According to r2SCAN+rVV10, GdIn13Se21 (P1) has a formation energy of -0.76 eV/atom.

At the DFT-HSE06 level, LiInO2 (lithium indium oxide) (R-3m) shows a net magnetic moment of 0.00 μB/atom.

According to HSE06 with spin-orbit coupling where it matters, averaged at 300 K, over all directions, KV2Mo2O8(AsO4) (P-1) (carriers: holes) (remark: without spin-orbit coupling) has a mean hole mass in HSE06 of 11.52 mₑ.

At the DFT-r2SCAN level, Be4ZrN4 (I422) shows a net magnetic moment of 0.00 μB/atom.

At the DFT-r2SCAN level, Sr2GeO4 (Fddd) shows a theoretical band gap of 4.17 eV.

According to DFT-r2SCAN, BaPdO3 (P63/mmc) has a volume of 14.1 Å³/atom.

According to the study of a defect (r2SCAN, against HSE06's band edges), H(i) in LiCu2MgAlTe4 (Pnma) has a defect's formation energy in mid-gap, under the growth that favours it of 1.26 eV.

At the DFT-r2SCAN level, BaRhAl4 (Pmma) (face: (0 0 1)) shows a surface energy of the lowest termination of (001) of 0.30 J/m² and a work function of the lowest termination of (001) of 2.24 eV.

At the r2SCANh level, Hg4Ti6Ta4O25 (P-1) shows a theoretical band gap of 2.90 eV.

According to LAK, Ba20Ca20Mg19Si3P38 (Cm) (spin polarization neglected) has a formation energy of -1.15 eV/atom.

At the r2SCAN+U level, CuTiO3 (P-1) shows a largest atomic moment of 0.66 μB, a magnetisation of 0.00 T and a lead of parallel spins over the best other order of -10 meV per magnetic atom.

According to HSEsol, K24Bi7AuCl48 (P-1) has a theoretical band gap of 2.06 eV.

According to DFT-r2SCAN, Bi2Cd3O6 (P-1) has a formation energy of -1.18 eV/atom.

At the r2SCAN+rVV10 level, Lu2Y5N6F2 (R-3m) (face: (1 0 13)) shows a mean surface energy of the equilibrium shape of 0.67 J/m², a share of the equilibrium shape on its main form of face of 67 %, a flatness of the equilibrium shape of 4.5, an elongation of the equilibrium shape of 1, a sphericity of the equilibrium shape of 0.61 and a formation energy of a 5 nm particle of -2.337 eV per atom.

According to DFT-r2SCAN, TaCoNi2 (Amm2) has a largest atomic moment of 0.67 μB, a magnetisation of 0.00 T, a size of the spin polarisation at Fermi level of 0.00 % and a lead of parallel spins over the best other order of -7 meV per magnetic atom.

At the DFT-r2SCAN level, the (310) surface of Th4Ge3 (I-43d) shows a surface energy of 1.29 J/m2.